harmonic transition-state theory on RPBE//rev-vdW-DF2 run on reaction Ru(C2H5)Cp(CO)2* → Ru(C2H4)Cp(CO)2* + H* on Ru(0001) precovered with 5.0 O per nm², simulation cell of 1.59 nm² in the surface plane (remark: may be too fast, as any rise to the separated fragments isn't counted; the reactant is unbound in this method, so this means little) finished: log10 of the rate constant of the forward reaction in s⁻¹ at 200 °C = 0.9, log10 of the rate constant of the forward reaction in s⁻¹ at 300 °C = 2.8, log10 of the rate constant of the forward reaction in s⁻¹ at 400 °C = 4.1
harmonic transition-state theory on r2SCAN+rVV10//rev-vdW-DF2 run on surface reaction MoBr(ads) + H(ads) → Mo(ads) + HBr(ads) on Mo(110) (remark: the same calculation in rev-vdW-DF2 missed its lab check on barriers; only an estimate, as no saddle converged) finished: log10 of the forward rate constant in s⁻¹ at 200 °C, per site at unit coverages = -12.4, log10 of the forward rate constant in s⁻¹ at 300 °C, per site at unit coverages = -7.7, log10 of the forward rate constant in s⁻¹ at 400 °C, per site at unit coverages = -4.5